Calculated properties

According to PBEsol, Ag-site Pb (site 3 of 3) in Ag$_3$Cu$_3$P$_2$S$_8$ in #1 (1-in-6 replacement) has a total spin magnetic moment of the cell of 1 μB and a largest local spin magnetic moment μ$_{spin}$ of 0.167 μB.
At the PBEsol level, Se substituting for Br (site 1 of 3) in CsInBr3 in P-1 (1 in 18) shows a total spin magnetic moment of the cell of 1 μB and a largest local spin magnetic moment μ$_{spin}$ of 0.251 μB.
According to PBEsol, Ge-site As in ordered LaCoGe$_{0.5}$Si$_{0.5}$ in #99 (1-in-4 replacement) has a total spin magnetic moment of the cell of 3.199 μB and a largest local spin magnetic moment μ$_{spin}$ of 0.515 μB.
According to EV93, W-site Ge in BaWO$_4$ in #15 (1-in-4 replacement) has a total spin magnetic moment of the cell of 1.998 μB and a largest local spin magnetic moment μ$_{spin}$ of 0.583 μB.